{"compound": "Sn3AuSb2", "space_group": "I4/mmm, no. 139", "system": "V(Au)^{0} defect, 30-atom cell, from the pure elements", "method": "r2SCAN", "energy of formation [eV]": 0.98}
{"compound": "ScSbTe", "space_group": "Pnma, no. 62", "method": "PBEsol", "E_f [eV atom⁻¹]": -0.90}
{"compound": "IrYSi3(100) surface", "space_group": "I4mm, no. 107", "system": "4.2 Å film", "method": "r2SCAN", "surface energy [J m⁻²]": 1.43}
{"compound": "Al2ZrSi(100) surface", "space_group": "I4/mmm, no. 139", "system": "5.7 Å film", "method": "MS-PBEl", "surface energy [J m⁻²]": 1.69}